BaSrPdSi (R3m); HSE06 hybrid DFT; calculated bandgap energy 0.0 eV
SrEuTiO4 (I4mm); HSE06 hybrid DFT; calculated bandgap energy 0.7 eV